crystal & symmetry & case & theory & result \\
\hline
In2PSb & P21/m & - & r²SCAN+D3(BJ) & mean density of states in a window of roughly ±0.2 eV centred on E$_F$ 0.371 states/eV per atom \\
FeCo$_5$Al$_4$ & - & (110) thin film, approximately 8 Å thick, with Ga on the outermost Al sites & LDA & mean density of states in a window of roughly ±0.2 eV centred on E$_F$ 0.738 states/eV per atom; electron spin polarization in an energy window around E$_F$ -13.23 %; largest atomic spin magnetic moment 2.688 μ_B \\